Computed values

compound; symmetry; case; method; remark; result
YCu4Ga6; P-6m2; Al(Ga) defect (12-fold site), 1 of 18 replaced; HSE12s; -; density of electronic states g(E) within roughly 0.4 eV on either side of the Fermi level 0.281 states/eV per atom
Pt2SSe2Te; Pm; neutral V(Se) defect (site 4 of 4), supercell of 24 atoms; r2SCAN; -; density of electronic states g(E) within roughly 0.4 eV on either side of the Fermi level 0.309 states/eV per atom
NbSeS; Cm; -; LDA; -; calculated energy gap 0.00 eV
MnCoNi2; P4/mmm; -; MEAM (force field); -; "C44 94.58 GPa; Poisson's ratio (Voigt–Reuss–Hill average) 0.320"
CsTcCl6; R-3m; neutral Tc(i) defect, supercell of 32 atoms; rMS-RPBEl; -; density of electronic states g(E) within roughly 0.4 eV on either side of the Fermi level 0.972 states/eV per atom
Ba2Cu4SnSb3; P-4m2; neutral B interstitial, 30-atom cell; SCAN+rVV10; -; density of electronic states g(E) within roughly 0.4 eV on either side of the Fermi level 0.336 states/eV per atom
Ga2Al4N3P3; Cm; neutral P(Ga) defect (4-fold site), 24-atom host supercell, chemical potentials taken from the elemental phases; PET-OMat-S (machine-learned potential); -; E_form 1.92 eV
Sc5AsSe5; C2/m; (100) facet, film 17.1 angstroms in thickness; r2SCAN+D3(BJ)-ATM+SOC; -; density of electronic states g(E) within roughly 0.2 eV on either side of the Fermi level 0.428 states/eV per atom
Cr3Au5; Cmmm; Mn(Cr) defect (next to 8 Au and 4 Cr), 1 of 12 replaced; r2SCAN; not the ground state; "density of electronic states g(E) within roughly 0.4 eV on either side of the Fermi level 0.517 states/eV per atom; degree of spin polarisation around E_F 34.20 %; M_tot per cell 51.71 μ_B; highest spin magnetic moment among all atomic sites 4.325 μ_B"
Ti4V2C3N3; P4mm; neutral Vac(Ti) defect (site 2 of 4), supercell of 48 atoms; HSE06; -; density of electronic states g(E) within roughly 0.4 eV on either side of the Fermi level 0.303 states/eV per atom
Ba2SnGe; Amm2; (010) facet, film 7.7 angstroms in thickness; PBEsol; -; surface formation energy 0.79 J/m2
Ga2SiS; I-42d; In(Ga) defect, 1 of 20 replaced; r2SCAN; -; "calculated largest energy gap near the Fermi level 1.668 eV; calculated energy gap between occupied and unoccupied states 1.668 eV"